Crystal; Space group; System; Theory; Substitutional energy [eV]
stishovite (SiO2); -; point defect Ag_{Si}, 1/8 substitution; MACE-MPA-0 (machine-learned potential); 10.29
orthorhombic TaTi3Si4; No. 47; point defect Nb_{Ta}, 1/4 substitution; r2SCAN meta-GGA; -0.26